| compound | space group | case | theory | remark | result |
|---|---|---|---|---|---|
| o-HfO2 | Pca2_1, orthorhombic | complex formed by a F-for-O substitution and a Sc-for-Hf substitution, charge -1, spin 1/2, on the O site with 3 Hf at a mean 2.10 Å, about C1 symmetry, nucleus: Hf with 7 O at 2.04 to 2.26 Å, 5.93 Å from the atom with the most spin | hybrid DFT (HSE06) | hardly checked against measurements for such a metal; this charge is never the stable one; the electron may be partly the host's own; the orbital term is left out, and may be large; the isotropic part lacks core polarization | ¹⁷⁷Hf Fermi contact hyperfine interaction 15.0 MHz; axial part (A∥ − A_iso)/2 of the ¹⁷⁷Hf hyperfine tensor 0.40 MHz |
| SiO2 on Si(001) (model 3) | - | Si dangling bond (backed by three Si, a centre of the Pb family) near the interface, 0.9 Å into the Si from interface 1, total charge 0, reaction: Si-H + HCl → Si-Cl + H2 | HISS + transition-state theory with a kT/h prefactor | one path at one site in one model; not checked against measurements | log10(kf/s⁻¹) with zero-point energy correction at 125 °C 0.0; log10(kf/s⁻¹) with zero-point energy correction at 400 °C 5.5; log10 of the ZPE-corrected reverse rate constant in s⁻¹ at 125 °C -9.9; log10 of the ZPE-corrected reverse rate constant in s⁻¹ at 400 °C -0.4 |
| the reaction Rh(MeCp)(chd)* → Rh(cyclo[CH2CHCHCHCHCH])(MeCp)* + H* on Rh(100) | - | chd: 1,3-cyclohexadiene | harmonic transition-state theory on rev-vdW-DF2 | this method missed its lab check on barriers; a bond is so stretched that an adsorbate may be little more than its pieces; a lower path, on which other bonds change too, may exist | common logarithm of the rate constant of the back reaction in s⁻¹ per site, at 300 °C and unit coverages -20.8 |
| 4H-SiC | P6_3mc, hexagonal | complex formed by a P-for-Si substitution and a Ti-for-Si substitution, 4H polytype, charge +1, on the Si site with 4 C at 1.88 to 1.89 Å, atom: Ti with 4 C at 1.99 to 2.05 Å, part of the defect | PBEsol ΔSCF on r²SCAN geometries | such values missed their lab check, which had only other elements | Ti 2p core-level binding energy shift relative to substitutional Ti on the Si site in charge state 0 0.45 eV |
| amorphous GeSe2 | - | reaction Ge-Se + H2 → Ge-H + H-Se of one molecule with one Ge-Se bond, at one 2.56 Å bond picked for a low transition state, with the attacked Ge bonded to 2 Se, and the leaving Se to 2 Ge at an angle of 111° to the bond, with the molecule beside it, before it reacts | r²SCAN+rVV10 | a learned potential made the glass | Ge···Se separation of the attacked centre and the leaving atom 2.56 Å; interatomic distance from the attacked Ge center to the attacking H of the reacting molecule 3.21 Å; distance d(H–H) between the molecule's attacking atom and the atom being transferred 0.75 Å; separation between the departing selenium and the hydrogen being transferred 2.79 Å |
| CoSi | P213 | free-standing 1.35 nm diameter [110] nanowire, 84 atoms per repeat, as Co42Si42, 300 K, current along the wire | DFT (r2SCAN) | not checked against measurements; magnetic here, unlike the bulk, perhaps spuriously; very sensitive to the Fermi level | ballistic conductance Gb 0.907 G₀; specific ballistic conductance Gb/A 0.0493 ×10¹⁵ S/m²; ballistic conductance per area normalized to the bulk value 0.748; conductivity relative to bulk at the same constant relaxation time 0.498; majority-spin ballistic conductance fraction G_maj/(G_maj + G_min) 92 % |
| AlSb (F-43m) with 6.25% of the Sb atoms replaced by Ge (1.1×10²¹ cm⁻³) | - | ordered doping with neutral centers, lattice parameters constrained to undoped r2SCAN+rVV10 values, excluding spin-orbit coupling | TASK on r²SCAN geometries | not checked against measurements | distance of EF below the VB edge 0.272 eV; Fermi level position below the conduction band minimum 2.297 eV |
| single gallium adatom on the clean (001) face of tetragonal W2N isostructural with β-Mo2N | - | - | RPBE | the same calculation in r2SCAN+rVV10 missed its lab check on metal adatoms; the surface is metastable, as it has a lower form | ΔE_ads from the free atom (negative = exothermic) -3.090 eV |